## enol form of acetylacetone adsorbed on the clean RuO2(110) surface, non-dissociative adsorption, θ = 0.85 nm⁻²
vdW-DF2 results
remark: at best metastable, as a reacted form is lower in r2SCAN+rVV10
minimum C-O distance between adsorbate C and surface O: 1.37 Å

## 1,3-dimethylimidazol-2-ylidene adsorbed on bare α-MoO3(010), non-dissociative adsorption, θ = 0.77 nm⁻²
r2SCAN+rVV10 results
minimum C-O distance between adsorbate C and surface O: 1.27 Å
largest change in C-N bond length on adsorption: -0.014 Å

## CF2 on fluorinated bixbyite In2O3(111) (3.4 bridging F/nm²), non-dissociative adsorption, θ = 0.56 nm⁻²
r2SCAN+rVV10 results
remark: electrons probably enter the slab's conduction band, so it's sensitive to the cell and method; at best metastable, as a reacted form is lower in r2SCAN+rVV10; a bond of the surface opens
minimum C-O distance between adsorbate C and surface O: 1.30 Å
largest change in C-F bond length on adsorption: 0.082 Å

## CF2 adsorbed on hydroxylated α-Al2O3(0001), with 15.3 bridging OH per nm², coverage 0.73 per nm², intact
r2SCAN+rVV10 results
minimum C-O distance between adsorbate C and surface O: 1.57 Å
closest H···F hydrogen-bonding contact, surface O-H as donor: 2.20 Å
largest change in C-F bond length on adsorption: 0.090 Å

## CF3 adsorbed on Ir(111), with a quarter layer of O in fcc hollows (2×2), coverage 0.98 per nm², intact
rev-vdW-DF2 results
remark: a bond of the surface opens
minimum C-O distance between adsorbate C and surface O: 1.29 Å

## CF2 adsorbate on the clean (110) face of rutile-structured SnO2, non-dissociative adsorption, θ = 0.78 nm⁻²
r2SCAN+rVV10 results
remark: electrons probably enter the slab's conduction band, so it's sensitive to the cell and method; a lower structure may have been missed; a bond of the surface opens
minimum C-O distance between adsorbate C and surface O: 1.32 Å
largest change in C-F bond length on adsorption: 0.050 Å